Computed values

Ir2NiRh (space group P4mm) by r²SCAN => density 17.13 g/cm³, cohesive energy per atom 6.07 eV/atom, density of states at the Fermi level 1.028 per eV per atom
B-doped Si (10^19.8 cm⁻³) grown at 1000 °C by VASP (PBEsol) => log10 of the hole concentration in cm⁻³ 19.80, dopant supersaturation -0.0340 eV
tetragonal cuprous iodide by DD-r2SCANH with spin-orbit coupling => theoretical energy band gap 3.0 eV [lab value: CuI (F-43m): band gap 3.1 eV (approximate value)]
InP: InP with 3 P removed, in charge state +1, structure 7316fd by our DFT code (PBEsol) => total energy change from the initial state -0.26 eV
Cs7GdO5 (space group P1) by r²SCAN => density 5.18 g/cm³, formation energy with respect to competing phases 10 meV/atom, cohesive energy per atom 3.40 eV/atom
TiNiSi-type LaPtSn (space group Pnma) by r2SCAN+rVV10 => density 10.51 g/cm³, formation energy with respect to competing phases 16 meV/atom, cohesive energy per atom 5.76 eV/atom, density of states at the Fermi level 0.67 per eV per atom
K3OI (space group Pm-3m) by HSE06 => theoretical minimum direct energy gap 2.37 eV
CuSb2Tb (space group P4/nmm) by r²SCAN (remark: 4f moments left out) => net magnetic moment μ 0.0 μB per atom
SSnSr3 (space group Pnma) by r²SCAN => formation energy per atom -1.4 eV/atom
AgCl3Ge (space group R3) by HSE06 => theoretical energy band gap 3.5 eV
CsHf2InO6 (space group P-1) by HSE06 => theoretical minimum direct energy gap 5.42 eV
ordered CdSe0.5S0.5 (space group Pmc21) by r2SCAN+rVV10 => net magnetic moment μ 0.0 μB per atom
LaRhPb (space group P-62m), (11-21) surface by PBE => surface energy γ 0.8 J m-2
Y3Si5–Si junction with doping density N = 3 × 10²⁰ cm⁻³ by our DFT code (LDA) => n-type SBH 0.0193 eV, work of separation W_sep 2.96 J m-2, depth of the Fermi level in the slab's own bands 0.00 eV, common logarithm of the n-contact specific contact resistance -9.38 Ω cm², log₁₀(p-type contact resistivity ρ_c) -8.60 Ω cm²
LuPt (space group Pm-3m) by PBE => net magnetic moment μ 0.0 μB per atom
AlN: AlN with 5 N added, in charge state +2, structure 3a97b6 by r²SCAN => total energy change from the initial state -1.22 eV
deuterium in Cu doped with 3000 ppm Zr under +0.8 GPa at 195 °C by PBE with harmonic transition-state theory and trapping (remark: positive pressure is hydrostatic tension) => log10 D_eff (D_eff in m²/s) -10.64
SiO2 with the ATS framework at 355 K and 1 bar, SF6 only by VASP (PBE-D3) => −ΔH_ads 38.8 kJ mol⁻¹, intracrystal diffusional barrier 2.35 RT
Si(111) terminated with 2/3 H and 1/3 SH under −1.5% strain by PBEsol (remark: counted from the hydrogen-terminated face) => induced surface stress 0.0980 N/m
Ga-doped Ge (10^19.84 cm⁻³) grown at 880 °C by VASP (PBEsol with hybrid band edges) => log10 of the hole concentration in cm⁻³ 19.84, log10 of the compensating charge concentration in cm⁻³ 12.57, dopant supersaturation -0.533 eV
PrRbSe2 (space group R-3m) by the free ion's multiplets => theoretical free-ion effective moment per f ion at 300 K 3.6 μB
GePbS2 (space group P1) by r2SCAN+rVV10 => density 5.92 g/cm³, cohesive energy per atom 3.80 eV/atom
Cl12Li2PbZn3 (space group P21/c) by rev-vdW-DF2 => atomic volume 24 Å³/atom
Ge2PdSeTe3 (space group R-3m) by r²SCAN => density 6.57 g/cm³, cohesive energy per atom 3.21 eV/atom, density of states at the Fermi level 0.566 per eV per atom
AuFO (space group P212121) by r2SCAN+D4 => formation energy per atom -0.6 eV/atom
CH2-bridged dimer H3CO–Si(O)(O)–CH2–Si–Cl with +1.5% applied strain by r2SCAN ΔSCF with a full core hole => O 1s binding energy shift 0.01 eV, Si 2p core-level shift of the left atom 2.77 eV
Ir3Nb (L12) at Nb richness 0.15 by our DFT code (PBE, five facets) => mean surface energy 2.74 J m-2, spread in work function 183 meV, averaged surface stress 2.59 N/m
A-type CoSi2 contact on silicon doped to 2.5 × 10²⁰ cm⁻³ with 1/3 monolayer of phosphorus in atomic plane 0 by PBE => work of separation W_sep 2.40 J m-2
gold monosulfide (space group C2/m) by r2SCAN+rVV10 => exfoliation energy 25.6 meV/Å^2, exfoliation energy E_exf (dispersion term omitted) 8.3 meV/Å^2
CuGe2NdRh (space group Cmme) by r²SCAN => formation energy with respect to competing phases 23 meV/atom, density of states at the Fermi level 0.36 per eV per atom
B2 ZrRu (space group Pm-3m) by r²SCAN => density 9.22 g/cm³, formation energy with respect to competing phases -218 meV/atom, cohesive energy per atom 6.70 eV/atom, density of states at the Fermi level 0.23 per eV per atom
CN|Si3Ge1Si1|H with 20×10¹² holes per cm² by our DFT code (LDA, charged gate) => Stark shift of E_g -125 meV